First-principles data

Within r²SCAN, a Sb-for-P substitution (next to 3 Mo and 3 Ta) in TaNbMo₄P₆ in P6̄m2 (1 in every 18 substituted) is found to have an average DOS within approximately ±0.4 eV of the Fermi level of 0.439 states/eV per atom.

Within PBEsol, a Cd-for-Sn substitution in Rh₃Sn in I4/mmm (1 in every 8 substituted) is found to have an average DOS within approximately ±0.4 eV of the Fermi level of 1.068 states/eV per atom.